DFT-r2SCAN predicts that Sr2HfSnO6 (P21/m) has a V/N of 13.5 Å3/atom.
r2SCAN with the coupling to phonons predicts that Sc₃Mg₂In (P-3m1, No. 164) has a r2SCAN Sommerfeld coefficient of 15.28 mJ/(mol K²).
r2SCAN+rVV10 predicts that Hg₃Nb₂O₂F₈ (Cm, No. 8) has a ΔH_f of -2.51 eV atom⁻¹.
DFT-r2SCAN gives 1T-SnSeS (temperature: 600, doping: 20) an electron conductivity effective mass m*_c (n = 10²⁰ cm⁻³, T = 600 K) of 0.46 m_0, a Fermi surface complexity factor at 600 K for an electron concentration of 10²⁰ cm⁻³ of 6.0, a (S²σ)_max for electron doping along the highest-PF axis (CRTA, τ = 10 fs, T = 600 K) of 61.5 μW/(cm K²), a hole conductivity effective mass m*_c (p = 10²⁰ cm⁻³, T = 600 K) of 1.52 m_0, a Fermi surface complexity factor at 600 K for a hole concentration of 10²⁰ cm⁻³ of 2.6 and a p-type PF_max (best axis, 600 K, τ = 10 fs) of 40.9 μW/(cm K²).
DFT-HSE06 gives Ta2Pt2GaAl (R3m) a calculated bandgap of 1.43 eV.
DFT-r2SCAN gives Li₂O₂ (lithium peroxide) (C2/c, No. 15) a density ρ of 2.22 g/cm3 and a cohesive energy of the solid of 3.68 eV atom⁻¹. In the lab, Li2O2 (P63/mmc) shows a density of 2.31 g/cm³.
DFT-r2SCAN predicts that anticotunnite magnesium silicide has a solar absorptance α_s (flat surface) of 47 %, a plasmonic quality factor −ε_1/ε_2 at 633 nm of 0.00, a reflectivity at 633 nm of 55 % and a visible light transmittance of a film 10 nm thick of 13 %.
DFT-r2SCAN gives Pb₂PoO₃(TeO₃) (P2₁, No. 4) a density ρ of 8.01 g/cm3, an energy relative to competing phases of 27 meV per atom and a cohesive energy of the solid of 3.87 eV atom⁻¹.